Simulation summary

F6 Mo1 Ni1 (space group R-3, #148) / r2SCAN meta-GGA / maximum atom-resolved spin moment 1.732 Bohr magnetons
Cr1 Mg1 S4 Sc1 (space group Imma, #74) / optB88-vdW / maximum atom-resolved spin moment 3.020 Bohr magnetons